| compound | space group | system | functional | result | measured |
|---|---|---|---|---|---|
| InGaN2 | P-4m2 | +2% (110) biaxial strain, out-of-plane dimension fixed | SevenNet-l3i5+D3(BJ) (machine-learned potential) | strain energy 10.78 meV atom⁻¹; average in-plane stress (tensile positive) 6.133 GPa | - |
| CuAl | P6_3/mmc | - | r2SCAN meta-GGA | C13 69.86 GPa; C33 280.0 GPa; C44 51.27 GPa; ħω_p (directional average) 6.814 eV; intraband plasma frequency ωp (E ∥ ab) 6.857 eV; Drude ħω_p (c-axis component) 6.728 eV | - |
| RhCuAl2 | P4/mmm | - | MACE-MPA-0 (machine-learned potential) | Hill shear modulus 64.85 GPa; E_VRH 170.2 GPa; C11 195.2 GPa; C12 126.5 GPa; C13 124.1 GPa; C33 222.7 GPa | - |
| face-centered cubic Ag | - | P = 5 GPa | DFT (PBEsol) | near-Fermi-level density of states (DOS, window half-width ≈ 0.2 eV) 0.256 states/eV per atom; mean Fermi velocity ⟨vF⟩ 14.37 10⁵ m/s; ħω_p (directional average) 9.353 eV; ρ0λ averaged over transport directions 8.163 10⁻¹⁶ Ω m² | Ag (Fm-3m) at ambient pressure: plasma energy 9 eV |
| rocksalt ZrC | - | - | r2SCAN meta-GGA | near-Fermi-level density of states (DOS, window half-width ≈ 0.4 eV) 0.143 states/eV per atom; ħω_p (directional average) 3.218 eV; ρ0λ averaged over transport directions 32.38 10⁻¹⁶ Ω m² | - |
| RbO3Br | R3m | (0001) in-plane biaxial strain of +0.5% | WC | calculated minimum direct band gap 3.627 eV | - |
| zincblende BAs | - | P = 6 GPa | HSE06@PBE | calculated bandgap energy 1.8 eV | BAs (F-43m) at ambient pressure: band gap 1.8 eV (approximate value) |
| matlockite-type BaFCl | P4/nmm | - | AM05 | calculated minimum direct band gap 5.354 eV | - |